Simulation summary

| Compound | Symmetry | Case | Method | Remark | Result |
|---|---|---|---|---|---|
| Zr3C2Si | P63/mmc, No. 194 | neutral C monovacancy, 36-atom supercell, referenced to the pure elements | HSE06 | doubtful: it includes the strain energy of another functional's geometry | formation energy 2.48 eV |
| Pb2TeO5 | C2/m, No. 12 | - | HSE06 | doubtful: it includes the strain energy of another functional's geometry | formation energy -1.02 eV/atom |
| Ba2Rh | P-3m1, No. 164 | neutral interstitial H atom, 27-atom supercell, Ba-rich conditions | PBEsol | - | formation energy -0.96 eV |
| Zr2NiGe2 | C2/m | (001) surface, 8.5 Å film | SG4 | doubtful: it includes the strain energy of another functional's geometry | surface energy 2.01 J/m2 |
| Y2Pt6Al | C2/m, No. 12 | (001) surface plane, 6.0 Å thick layer | PBEsol | - | density of states within about 0.2 eV of the Fermi level 0.595 states/eV per atom |
| AlB5N6 | C2 | (100) surface, 11.9 Å film | HISS | - | electron affinity 4.05 eV |
| hexagonal-diamond Ge | P63/mmc, No. 194 | substitutional Bi atom, substituted fraction x = 1/48 | HSE06 | - | calculated gap between filled and empty levels 0.000 eV |
| BaAg2VS4 | I222, No. 23 | (010) surface plane, 7.0 Å thick layer | HSE06 | doubtful | calculated band gap 1.81 eV |
| alpha-Li2O | - | substitutional Sn on the Li site, substituted fraction x = 1/16 | r2SCAN | - | substitution energy 6.23 eV |
| YPd2Ga | Pnma | (001) surface, 8.3 Å film | WC | - | density of states within about 0.2 eV of the Fermi level 0.520 states/eV per atom |
| CoPtNi2 | P4/mmm | Fe substituting for Ni, 12.5% Fe | PBEsol+DMFT | - | largest lasting moment of a d shell in the paramagnet 2.465 μB; largest instantaneous moment of a d shell 2.736 μB |
| Ti4AlGeN2 | P-6m2 | - | PET-OMat-S (machine-learned potential) | - | shear modulus (Hill average) 95.92 GPa; Young's modulus (Hill average) 237.8 GPa; elastic constant C11 259.6 GPa; elastic constant C12 77.93 GPa; elastic constant C13 107.9 GPa; elastic constant C33 264.8 GPa |
| IrSn2 | Fm-3m, No. 225 | substitutional Bi on the Sn site, substituted fraction x = 1/16 | HSE06 | - | density of states within about 0.4 eV of the Fermi level 0.354 states/eV per atom |
| Pd2Au8Ag | C2/m, No. 12 | (001) surface plane, 12.3 Å thick layer | HISS | - | calculated band gap 0.00 eV |
| Nb2Te | P4/nmm, No. 129 | substitutional I on the Te site, substituted fraction x = 1/8 | PET-OMat-S (machine-learned potential) | doubtful: it includes the strain energy of another functional's geometry | substitution energy 0.73 eV |
| TaH2 | - | (111) film, thickness ≈ 10 Å, Cl substituted for the outermost H | PBEsol | - | height between the outermost atoms 11.35 Å; distance from a replaced site to the nearest atom of the rest of the film 2.534 Å |